Computed values

Task: estimate the r²SCAN+rVV10 result for a Cl atom (in Cl3Ge; bonded to Ge) of reacted GeCl4 (split into Cl3Ge (on Hf and O) and Cl (on Hf)) on hydroxylated monoclinic HfO2 (-111) facet with 2.3 terminal OH and 2.3 μ-OH groups per nm² (adsorbed at an areal density of 0.76/nm²) (remark: other products may be lower).
Answer: r(Cl-Ge) 2.18 Å and height z (z = 0 at the top heavy atom of the adsorbate-free surface) 1.6 Å